Calculated properties

compound	case	method	minimum H-Cu distance between adsorbate H and surface Cu [Å]
SiHMe3 adsorbed on bare Cu(100)	coverage 0.99 per nm², intact	rev-vdW-DF2	1.74